DFT results

According to r²SCAN+rVV10, Cd3SeS2 (space group Fdd2) has a mean atomic volume of 26.1 Å3/atom.
At the DFT (r2SCAN) level, Zn<sub>3</sub>GeO<sub>5</sub> (space group P2<sub>1</sub>/c) shows a mean atomic volume of 13.0 Å3/atom.
According to r²SCAN+rVV10, SbTe<sub>2</sub> (space group C2/m) (NM calculation) has a mean atomic volume of 31.6 Å3/atom.
According to DFT (r2SCAN), Cs9Os4O21 (space group P1) has a mean atomic volume of 23.1 Å3/atom.